First-principles data

formula & space group & functional & remark & highest zone-center phonon [cm⁻¹] \\
\hline
InB₃Sb₄ & No. 115 & MACE-MPA-0 (machine-learned potential) & doubtful: it relaxed to a cell whose proportions differ from the given one's by over 8%; without LO-TO splitting & 470 \\
barium magnesium telluride Ba₄MgTe₅ & No. 166 & PET-OMAD-S (machine-learned potential) & without LO-TO splitting & 201 \\